Calculated properties

formula & symmetry & functional & result & observed \\
\hline
Ti3Mn2Si3 & Cmcm & r²SCAN & g(E$_F$) 0.69 per eV per atom & - \\
barium manganese tetrafluoride (BaMnF$_4$) & I4$_1$/amd, no. 141 & r2SCAN+U shifted to the HSE06 gap & long-wavelength refractive index 1.43; high-frequency dielectric constant 2.06; optical constant n at 589 nm 1.44; zero-frequency electronic birefringence Δn(0) 0.022; double refraction for 589 nm light 0.024; Abbe number (ν$_d$) 74 & BaMnF4 (Cmc21): refractive index 1.502 (middle principal value) \\
AsBa$_6$P$_2$S & P2$_1$/c, no. 14 & r2SCAN+rVV10 & zz component of the S electric-field-gradient tensor in its principal axis system 2.10 ×10²¹ V/m²; EFG asymmetry (S) 0.57; S quadrupolar coupling constant C$_Q$ (absolute value) 3.52 MHz; highest S NQR frequency 1.85 MHz & - \\
C$_6$H$_8$KNO$_4$ & C2/c, no. 15 & r2SCAN+rVV10 shifted to the HSE06 gap & E$_{onset}$ (direct absorption, α = 1/μm) 4.14 eV; theoretical energy difference ΔE (absorption onset minus band gap) 0.02 eV; E$_{onset}$ (direct absorption, α = 10/μm) 4.15 eV; absorption coefficient at 589 nm from direct transitions 0.00 per μm; ideal solar cell efficiency η (thickness L = 0.5 μm, direct absorption) 0.0 % & - \\
Cs$_3$NpPr$_3$S$_8$ & R$\bar{3}$m, no. 166 & r2SCAN+rVV10 & average partial charge on cesium by Bader partitioning 0.81 e; average partial charge on praseodymium by Bader partitioning 1.97 e; average partial charge on neptunium by Bader partitioning 2.05 e; average partial charge on sulfur by Bader partitioning -1.30 e & - \\
Au$_3$RhSc$_4$ & Pmmm, no. 47 & r²SCAN & real dielectric function ε$_1$(633 nm) -3.2; imaginary part of the dielectric function at 633 nm 6.2 & - \\
Ag$_4$Ga$_2$Zn & Immm, no. 71 & r²SCAN & cell volume per atom 16.9 Å³/atom & - \\
HfNi4Zn8 & I4/mmm & r²SCAN & ΔH$_f$ -0.24 eV/atom & - \\